DFT results

Compound	System	Theory	Remark	Transition-state level, with the zero of energy at the separated reactants [eV]	Transition-state destabilization by the inhibitor (positive if raised), inhibited minus uninhibited surface at their respective best sites [eV]
bare W(110)	reaction Mo(CO)6 → Mo(CO)5* + CO* at a full inhibitor layer of (dimethylamino)trimethylsilane (bound by SiMe3(NMe2) → SiC5H14N* + ½ H2; 2.0 per nm²), 1.48 nm² cell	r2SCAN+rVV10	not checked against measurements; from a constrained structure, not a true saddle; the inhibitors move aside, over an unknown barrier; the top may be a constrained point on the way into the layer	-0.55	5.05